otherwise H-covered 4H-SiC(0001) with bilayer steps, reaction CH3* → CH2* + H* (decomposition of an adsorbed fragment; the group's H moves to a surface C atom that is two bonds from its site) at two neighbouring atoms of a step's edge (C-CH3 and bare C), 2.62 nm² cell; RPBE//r2SCAN+rVV10 (remark: r2SCAN+rVV10 missed its lab check on barriers); forward activation energy 1.26 eV; activation energy of the reverse reaction 1.47 eV
amorphous TiO2 with 4.1 OH/nm², reaction C2H5O* + H2 → EtOH + H* at a full inhibitor layer of ethanol (bound by EtOH + OH* → C2H5O* + H2O; 4.1 per nm²), 1.46 nm² cell; r2SCAN+rVV10 (remark: this method missed its lab check on layers' densities and losses; one patch of a glass that a learned potential made); surface reaction barrier starting from the adsorbed state 1.35 eV; transition-state energy relative to the separated reactants 1.26 eV; final-state energy with products adsorbed, relative to reactants at infinite separation 1.05 eV; reaction energy including product desorption, relative to the separated reactants 1.56 eV; ΔE_des (gaseous product) 0.51 eV
amorphous InGaZnO4 with a surface OH density of 6.9 nm⁻², reaction O-H* + InCl3 → O-InCl2* + HCl (first ligand exchange), 1.16 nm² cell; HSE06-D3(BJ)//r2SCAN+rVV10 (remark: r2SCAN+rVV10 missed its lab check on barriers; a lower path may exist; one patch of a glass that a learned potential made); E_act (adsorbed reactants → TS) 1.30 eV; transition-state energy relative to the separated reactants -0.93 eV; reverse activation barrier E_a,r with respect to the adsorbed products 0.05 eV; overall ΔE‡ including the desorption step (greatest rise from any state to any that follows it) 1.59 eV
Si(100)-(2×1), with one H on each dimer atom, reaction SiH2I2 → SiH2I* + I* (opening one of the surface's Si-Si bonds), 1.18 nm² cell; r2SCAN+rVV10 (remark: this method missed its lab check on barriers); surface reaction barrier starting from the adsorbed state 1.89 eV; transition-state energy relative to the separated reactants 1.53 eV
amorphous Al2O3 with 7.2 OH/nm², reaction O-H* + Hf(OtBu)4 → O-Hf(OtBu)3* + tBuOH (Hf(OtBu)4 = tetrakis(tert-butoxo)hafnium), 2.22 nm² cell; rev-vdW-DF2//r2SCAN+rVV10 (remark: r2SCAN+rVV10 missed its lab check on barriers; an approximate top, which may be no true saddle; includes a surface proton's move; one patch of a glass that a learned potential made; other bonds change too; the slab has a lower form); surface reaction barrier starting from the adsorbed state 0.25 eV
α-cristobalite SiO2(101) with 4.9 single silanols per nm², reaction O-SiH(NMe2)2* + H2O2 → O-Si(NMe2)2(OH)* + H2O (oxidant's insertion; following O-H* + SiH(NMe2)3 → O-SiH(NMe2)2* + HNMe2; the grafted Si is bonded to one O of the surface), 1.63 nm² cell; rev-vdW-DF2//r2SCAN+rVV10 (remark: not checked against measurements); barrier height referenced to the adsorbed state 0.73 eV; transition-state energy relative to the separated reactants 0.07 eV; E_b,rev referenced to the adsorbed products 5.11 eV
a-Si3N4 surface model with 4.3 NH2 sites and 4.3 NH sites per nm², etch step (*N)3Si(NH2) + HF(g) + H2O(g) → (*N)3SiF + H2O(g) + NH3(g) (HF replacing NH2, with H2O as the proton's relay), at the Si that starts bonded to N at 1.73, N at 1.73, N at 1.79 and N at 1.79 Å, whose 1.73 Å bond breaks, 1.16 nm² cell; rev-vdW-DF2//r2SCAN+rVV10 (remark: r2SCAN+rVV10 missed its lab check on barriers; a higher saddle may lie on the way; its edge-sharing tetrahedra may be unusually reactive; one patch of a glass that a learned potential made; one site of one small amorphous model; the saddle covers only a later part of the step; the surface is metastable, as it has a lower form); E_act (adsorbed reactants → TS) 1.12 eV; transition-state energy relative to the separated reactants -0.56 eV
otherwise uncovered Si(001)-2×1 surface, one Sn atom buried just below the reacting site, reaction H* + H* → H2(g) (recombinative desorption) at neighbouring atoms of two dimers in one row (Si-H and Si-H), 2.36 nm² cell; HSE06-D3(BJ)//r2SCAN+rVV10 (remark: r2SCAN+rVV10 missed its lab check on barriers); forward activation energy 1.94 eV; E_b,rev referenced to the adsorbed products 0.29 eV
amorphous HfO2 with 6.7 OH per nm², reaction O-H* + Hf(NEtMe)4 → O-Hf(NEtMe)3* + HNEtMe (Hf(NEtMe)4 = tetrakis(ethylmethylamido)hafnium) at a full inhibitor layer of (dimethylamino)trimethylsilane (bound by SiMe3(NMe2) + H* → SiC3H9* + C2H7N; 2.5 per nm²), less one molecule per cell,, 1.19 nm² cell; rev-vdW-DF2//r2SCAN+rVV10 (remark: not checked against measurements; crowded by its periodic images; one patch of a glass that a learned potential made; the top may be a constrained point on the way into the layer); surface reaction barrier starting from the adsorbed state 0.90 eV
bare Mo(110), reaction [C4H10O3P]* + Mo(CO)6 → [C4H10O3P]Mo(CO)5* + CO at a full inhibitor layer of butylphosphonic acid (bound by BuPO3H2 → PC4H10O3* + ½ H2; 5.9 per nm²), 1.54 nm² cell; optB88-vdW//r2SCAN+rVV10 (remark: not checked against measurements; from a constrained structure, not a true saddle; its electronic state is in doubt); surface reaction barrier starting from the adsorbed state 6.12 eV
Ge(111), with one Br on each top Ge atom, etch step (*Ge)2GeBr2 + HBr(g) → (*Ge)GeBr3 + *GeH (HBr breaking the Ge-Ge back bond; once the site has reacted with 1 Br2), 1.25 nm² cell; rev-vdW-DF2//r2SCAN+rVV10 (remark: r2SCAN+rVV10 missed its lab check on barriers; a barrierless path may exist; a higher saddle may lie on the way; an adsorbed atom starts beneath the surface; includes the strain of a crowded layer; other bonds change too; the saddle covers only a later part of the step); E_TS − E_IS 1.03 eV; transition-state energy relative to the separated reactants -0.98 eV
clean InP(001)-2×4 with mixed dimers, reaction Si2H6(g) → SiH3* + SiH3* (dissociative adsorption; SiH3 goes to the P atom and SiH3 to the In atom) at the two atoms of one dimer (bare In and bare P), 2.77 nm² cell; RPBE//r2SCAN+rVV10 (remark: r2SCAN+rVV10 missed its lab check on barriers); barrier height referenced to the adsorbed state 1.04 eV; transition-state energy relative to the separated reactants 1.19 eV; activation energy of the reverse reaction 0.71 eV; E_a,overall (largest energy increase from any state to a later one) 1.19 eV
otherwise H-covered Si(001)-2×1, reaction CH3* + H* → CH4(g) (recombinative desorption) at neighbouring atoms of two dimers in one row (Ge-CH3 and Ge-H), 2.36 nm² cell; rev-vdW-DF2//r2SCAN+rVV10 (remark: r2SCAN+rVV10 missed its lab check on barriers; a state with two lone dangling bonds may have a lower, spin-polarized form); E_a from the start of the path 2.28 eV; E_b,rev referenced to the adsorbed products 1.19 eV
clean (0001) facet of Ru, reaction Si(nPr)(OMe)3 → C6H15O3Si* + H* (by C-H scission; Si(nPr)(OMe)3 = trimethoxy(propyl)silane), 1.01 nm² cell; rev-vdW-DF2//r2SCAN+rVV10 (remark: r2SCAN+rVV10 missed its lab check on barriers); surface reaction barrier starting from the adsorbed state 0.50 eV; transition-state energy relative to the separated reactants -0.93 eV
H/O/TiN(111) with a full O layer on the next-layer N sites and an H:O ratio of 1:3, H sitting on O, reaction O-H* + HfCpCl3 → O-HfCl3* + CpH (HfCpCl3 = trichloro(cyclopentadienyl)hafnium), 0.93 nm² cell; optB88-vdW//r2SCAN+rVV10 (remark: r2SCAN+rVV10 missed its lab check on barriers); surface reaction barrier starting from the adsorbed state 0.96 eV; transition-state energy relative to the separated reactants -0.06 eV
NH2/H-terminated AlN(10-10), with one NH2 per surface Al and one H per surface N, reaction N-H* + AlMe2Cl → N-AlMeCl* + CH4 (first ligand exchange), 0.93 nm² cell; ωB97M-V//r2SCAN+rVV10 (remark: r2SCAN+rVV10 missed its lab check on barriers); barrier height referenced to the adsorbed state 1.44 eV; transition-state energy relative to the separated reactants -0.37 eV; E_b,rev referenced to the adsorbed products 2.37 eV
W native oxide, modeled as a-WO3 with 4.1 OH/nm², reaction Ru(tmm)(CO)3 → Ru(tmm)(CO)2* + CO (Ru(tmm)(CO)3 = tricarbonyl(trimethylenemethane)ruthenium), 1.46 nm² cell; r2SCAN+rVV10 (remark: this method missed its lab check on barriers; one patch of a glass that a learned potential made); surface reaction barrier starting from the adsorbed state 1.65 eV; transition-state energy relative to the separated reactants 0.93 eV
clean (111) facet of Cu, reaction BuNH2 → C4H10N* + H* (by N-H scission; BuNH2 = butylamine), 0.88 nm² cell; RPBE//r2SCAN+rVV10 (remark: r2SCAN+rVV10 missed its lab check on barriers); surface reaction barrier starting from the adsorbed state 1.66 eV; transition-state energy relative to the separated reactants 1.74 eV
CoSi2(111) (bare, Si-Co-Si termination), reaction MoO2Cl2 → MoOCl2* + O*, 1.10 nm² cell; r2SCAN+rVV10 (remark: this method missed its lab check on barriers; a higher saddle may lie on the way; other bonds change too; the adsorbed molecule has a nearly broken bond); surface reaction barrier starting from the adsorbed state 0.97 eV
a-Si2N2O (NH2: 1.7 nm⁻², OH: 3.4 nm⁻², NH: 3.4 nm⁻²), reaction Ru(tmm)(CO)3 → RuC7H6O3* (in which the surface's Si-N bond parts; Ru(tmm)(CO)3 = tricarbonyl(trimethylenemethane)ruthenium), 1.18 nm² cell; r2SCAN+rVV10 (remark: this method missed its lab check on barriers; its edge-sharing tetrahedra may be unusually reactive; one patch of a glass that a learned potential made; the slab has a lower form); surface reaction barrier starting from the adsorbed state 2.19 eV; transition-state energy relative to the separated reactants 1.45 eV
amorphous Hf2Si2O5N2, reaction Si-O + H2O → Si-OH + H-O of one molecule with one Si-O bond, at one 1.62 Å bond picked for a low transition state and for a low product, with the attacked Si bonded to 3 O and 1 N, and the leaving O to 2 Si at an angle of 132° to the bond; rev-vdW-DF2 on r2SCAN+rVV10 geometries (remark: barely checked against measurements; a learned potential made the glass; other bonds change too; probably about 0.2 eV too low, to judge by coupled cluster on molecules; the search is unsure in glasses with a metal; includes the molecule's move from another atom, where it may react more easily); energy barrier relative to the most stable pre-reaction complex at the bond 1.52 eV
H-covered Ge(001)-2×1, with one Sn atom as the first atom's partner in its dimer, reaction H* + H* → H2(g) (recombinative desorption) at neighbouring atoms of two dimers in one row (Ge-H and Ge-H), 2.56 nm² cell; rev-vdW-DF2//r2SCAN+rVV10 (remark: r2SCAN+rVV10 missed its lab check on barriers); forward activation energy 1.36 eV; E_b,rev referenced to the adsorbed products 0.30 eV
clean NiSi(010) facet (space group No. 62 in the Pnma setting, shortest lattice vector b), reaction aniline → NHPh* + H* (by N-H scission), 1.13 nm² cell; optB88-vdW//r2SCAN+rVV10 (remark: r2SCAN+rVV10 missed its lab check on barriers; the slab has a lower form); surface reaction barrier starting from the adsorbed state 0.94 eV; transition-state energy relative to the separated reactants -0.88 eV
otherwise H-terminated Ge0.875Sn0.125(001)-(2×1), coherently strained to Ge (−1.9% strain), reaction Cl* + H* → HCl(g) (recombinative desorption) at neighbouring atoms of two dimers in one row (Ge-Cl and Ge-H), 2.56 nm² cell; r2SCAN+rVV10 (remark: this method missed its lab check on barriers; one random arrangement of the alloy; the saddle may be that of another motion); forward activation energy 2.06 eV; E_b,rev referenced to the adsorbed products 0.04 eV; E_a,overall incl. desorption (largest energy increase from any state to a later one) 2.16 eV